First-principles data

optB88-vdW//rev-vdW-DF2 run on Zr(CH3C(CH2)CH3)Br3 adsorbed on Al-terminated D023-ZrAl3(110) (remark: the same calculation in rev-vdW-DF2 missed its lab check) finished: formation energy taking Zr(s), HBr(g), CH4(g) and H2(g) as the reference states = -4.07 eV
LAK on r²SCAN geometries run on amorphous In-Ga-Zn oxide (In:Ga:Zn = 1:4:1), Zn atom (bonded to 4 O; 3.58 Å from the defect) at interstitial H (charge -1; as H on metal; nearest metals Ga at 1.6 Å, Zn at 1.8 Å, Ga at 2.8 Å, Ga at 2.9 Å and In at 3.1 Å) (remark: such values missed their lab check; a learned potential made the glass; usually not the lowest form at this charge; includes a lasting rearrangement of the glass) finished: C_Q (e²qQ/h) of ⁶⁷Zn = -23.0 MHz
DFT-HSE06 run on sinoite (Si2N2O), defect pair of a N vacancy and a B atom occupying a Si lattice site (VN–BSi), most stable geometry for each charge state (remark: the pair may not be bound; it may have changed its form; not checked against measurements) finished: E_form(ε_biax = -2%) − E_form(ε_biax = 0), (001) plane, q = -2, E_F = E_V = -311 meV
ωB97M-V//ωB97X-D3(BJ) run on gaseous Mo(NH2)3Cl finished: 2S + 1 of the lowest-energy spin state = 3
DFT-HSE06 run on O on N's site with added H near the interface of Al2SiO5 on GaN(0001), in the GaN, 4.1 Å away from interface 1 with Al2SiO5, gallium face (0001) (remark: one site in one model; not checked against measurements) finished: E_b (positive = bound) vs. H_i at 5.1 Å depth in GaN, E_F = E_CBM of GaN = 1.01 eV
r²SCAN + Landauer transport run on Sn at a symmetric tilt GB (Σ11, GB plane (332), rotation axis [1-10]) in Mo (bcc), substitutional at Mo site, 4.3 solute atoms/nm² (remark: this method missed its lab check on pure metals' clean boundaries; may not be converged) finished: solute contribution to the specific grain boundary resistance = 0.064 fΩ m², RA product = 0.978 fΩ m², 1 − T̄ (T̄ = mean electron transmission probability) = 54.1 %, area-normalised Landauer conductance, G/A = 0.5528 ×10¹⁵ S/m²
r²SCAN ΔSCF on HSE06 geometries run on amorphous HfO2 on amorphous InGaZnO4, O atom (bonded to 1 H at 0.97 Å and 2 Hf at 2.23 to 2.25 Å; bonded to the added H; at the interface) at interstitial H (charge +1; 0.4 Å into the amorphous HfO2 from the interface) in a stack (remark: atoms' shifts narrowly missed their lab check; one small model of the interface; includes a wider rearrangement of the stack) finished: core-level O 1s binding-energy shift (relative to the mean line inside the atom's own layer without the defect) = 1.64 eV
PBEsol on r²SCAN geometries run on an extra Co atom in amorphous Zr2Al2O7, charge +1, Fermi level at mid-gap, mean over cells' lowest sites (remark: not checked against measurements; a learned potential made the glass) finished: solution energy with bulk cobalt as the reference state = 1.66 eV, solution energy relative to a free cobalt atom = -4.16 eV